* Pt₂Fe (I4₁/amd, no. 141), elements: metals: r2SCAN energy of the cheapest swap of two unlike atoms 0.38 eV
* Pt₇Fe₃ (C2/m, no. 12): r2SCAN energy of the cheapest swap of two unlike atoms 0.08 eV
* Sn₃Ac₂ (P1̄, no. 2): r2SCAN (remark: another defect is cheaper) energy of the cheapest swap of two unlike atoms 2.29 eV
* Heusler Ni₂LiGe: r2SCAN energy of the cheapest swap of two unlike atoms 0.32 eV
* AlAs: r2SCAN energy of the cheapest swap of two unlike atoms 4.67 eV
* SrRhSi2 (P21/m): r2SCAN energy of the cheapest swap of two unlike atoms 1.57 eV
* CuHf₄N₂ (Cmcm, no. 63): r2SCAN energy of the cheapest swap of two unlike atoms 4.38 eV
* Ni₅Mn₂Si (Pbam, no. 55): r2SCAN energy of the cheapest swap of two unlike atoms 0.62 eV
* Cu₂Ta (P6₃/mmc, no. 194), elements: metals: r2SCAN energy of the cheapest swap of two unlike atoms 0.16 eV
* Hg₂AgBSe₄ (I4̄2m, no. 121), elements: metals: r2SCAN+rVV10 energy of the cheapest swap of two unlike atoms 0.22 eV
* Fe4Ir (I4/m): r2SCAN energy of the cheapest swap of two unlike atoms 0.26 eV
* CsCl-type RhGd: r2SCAN energy of the cheapest swap of two unlike atoms 3.17 eV